crystal & space group & system & functional & remark & result \\
\hline
SnSi5 & I-4m2 & +3% uniaxial strain along [001] & evGW@r²SCAN & - & calculated lowest direct bandgap 1.083 eV \\
tetragonal ordered AlP0.6Sb0.4 & I-4m2, no. 119 & - & PBEsol & - & calculated lowest direct bandgap 0.800 eV \\
CsBrF6 & R-3m & - & HISS+SOC & - & calculated lowest direct bandgap 5.827 eV \\
Al2S2ClBr & Cm & +2.4% biaxial strain in the (010) plane, other dimensions held & r²SCAN+D3(BJ) & - & calculated lowest direct bandgap 3.841 eV \\
RbHgScF6 & P312 & - & PBEsol & - & calculated lowest direct bandgap 3.402 eV \\
triclinic Zn6S2TeSe3 & P1, no. 1 & -1.5% strain applied along the [001] axis & DD-RSH-CAM & - & calculated lowest direct bandgap 2.961 eV \\
rhombohedral Sc2ZnGeO6 & R3, no. 146 & shear strain of +1.8% between the [11-20] and [1-100] directions & HSE06 & - & calculated lowest direct bandgap 5.301 eV \\
monoclinic ordered In0.75Al0.25Sb & Pm, no. 6 & - & PBEsol & doubtful: the gap is so narrow that the bands may be crossed or inverted & calculated lowest direct bandgap 0.044 eV \\
rhombohedral In3GaP3Sb & R3m, no. 160 & -3% strain applied along the [1-100] axis & HSE06 & - & calculated lowest direct bandgap 0.594 eV; strain energy Es 7.224 meV atom⁻¹; uniaxial stress σ (positive in tension) -2.872 GPa \\
MgS & P42/mnm & -2% biaxial strain in the (110) plane & PBEsol+D3 & - & calculated lowest direct bandgap 3.288 eV \\
monoclinic Mg2Ge2PBi3 & C2, no. 5 & shear strain of +4.5% between the [001] and [010] directions & HSE06 & - & calculated lowest direct bandgap 0.241 eV \\
monoclinic ScIn2S4Br & C2/m, no. 12 & - & HSE06 & - & calculated lowest direct bandgap 1.575 eV \\